First-principles data

KZn4P3 in R-3m, selenium substitutional on phosphorus (6-fold site), 1 out of 12 / PBEsol / substitution energy -0.12 eV
RaI2Br2 in P1 / r²SCAN / volume 41.4 Å³/atom